HfCoAl2 in P4/mmm, point defect Zr_Hf, 1-in-8 replacement; r2SCAN+rVV10 (remark: doubtful); spin polarization near the Fermi level: -13.89 %; total spin magnetic moment of the cell: 6.539 Bohr magnetons
W4MoSi10 in C2/m, (100) face, 8.3 Å slab; DFT-HSE06; E_vac − E_F: 4.49 eV
Hf4RhCu in P4/mmm, point defect Au_Cu, 1-in-4 replacement; HSE12; electronic density of states near the Fermi level (within about 0.4 eV): 0.423 states/eV per atom
CdS in Cm, point defect P_S (site 4 of 6), 1-in-24 replacement; DFT-PBEsol; energy of substitution: 2.33 eV
Si2GeSn in Ama2, (100) face, 12.1 Å thick hydrogen-passivated film; DFT-PBEsol; E_vac − E_VBM: 4.41 eV
BaY4In5 in P4/mmm, (110) face, 5.3 Å slab; WC; computed electronic band gap: 0.00 eV
Ta2Cu3Ga in P2/m; vdW-DF-C09; computed electronic band gap: 0.00 eV
ScHfNi in Pnma, (001) face, 3.8 Å slab; mBEEF (remark: doubtful: it includes the strain energy of another functional's geometry); surface formation energy: 1.62 J m-2
ZrAgZn2 in Fm-3m, point defect Mg_Zn, 1-in-16 replacement; DFT-r2SCAN; energy of substitution: 0.45 eV
SrCuGaN in P4/nmm; r2SCAN+SOC (remark: doubtful: it includes the strain energy of another functional's geometry); enthalpy of formation: -0.51 eV atom⁻¹
NbMo4Pt2Cu in P-4m2, neutral point defect V_Nb, supercell size: 32 atoms; DFT-HSE06; electronic density of states near the Fermi level (within about 0.4 eV): 0.665 states/eV per atom
BeCdSe2 in I-42d, (110) face, 8.0 Å slab; DFT-PBEsol; electron affinity (EA): 3.70 eV
Nb5C2 in P-1, neutral point defect V_Nb (site 2 of 3), C-rich environment, 28 atoms per supercell; r2SCAN+D3(BJ) (remark: doubtful: it includes the strain energy of another functional's geometry); formation energy: 3.60 eV
HfZr2ZnP in Cmc2_1; DFT-PBEsol; average volume per atom: 19.0 Å³ per atom
VPd5As in P4/mmm, point defect Sb_As, 1-in-4 replacement; HSE03; electronic density of states near the Fermi level (within about 0.4 eV): 0.284 states/eV per atom; spin polarization near the Fermi level: 35.38 %; total spin magnetic moment of the cell: 8.259 Bohr magnetons; max. atomic spin moment m_s: 2.029 Bohr magnetons
Ca4La in R-3m; DFT-HSE06; computed electronic band gap: 0.00 eV
ZrIrIn5 in P4/mmm, neutral point defect Zr_i, supercell size: 28 atoms; DFT-r2SCAN; greatest distance moved by any host atom: 0.480 Å
TiNb in P4/mmm, (110) face, 9.7 Å slab; PET-OMAD-S (machine-learned potential); surface formation energy: 1.84 J m-2
NbCuSn in Pnma, (001) face, 11.8 Å slab; DFT-PBEsol; surface formation energy: 1.69 J m-2
In2AlGaS3Se, isolated sheet; PBEsol+D3 (remark: doubtful: it includes the strain energy of another functional's geometry); ΔE_mix vs. isostructural 2D In2Ga2S3Se and 2D In2Al2S3Se: 1.193 meV atom⁻¹
ZnReF6 in R-3, (11-20) face, 5.2 Å slab; DFT-PBEsol; total magnetic moment per atom: 0.38 μB/atom
K3VO8 in I-42m, point defect Ti_V, 1-in-4 replacement; PBEsol+U; total spin magnetic moment of the cell: 0.997 Bohr magnetons; max. atomic spin moment m_s: 0.128 Bohr magnetons
CsRu2As2 in I4/mmm; DFT-HSE06; bulk modulus K: 41 GPa
BaPb3 in R-3m, (0001) surface, 22.9 Å film; r2SCAN+rVV10; E_vac − E_F: 3.08 eV